Calculated properties

At the PBEsol level, Zn2Pt3V [P4/mmm] shows an E_form of -0.57 eV atom⁻¹.
At the MS-PBEl level, Ge3Sc2Se3Te3 [R3m] (at 2 GPa) shows a DOS near EF (about ±0.4 eV) of 0.210 states/eV per atom.
At the r2SCAN+rVV10 level, SrMoO4 (strontium molybdate) [I41/amd] shows a CBM effective mass of 1.18 m_0.
According to r2SCAN, Ag6SrAs2 [P4/mmm] (12 GPa) has a volume change of -11.01 %.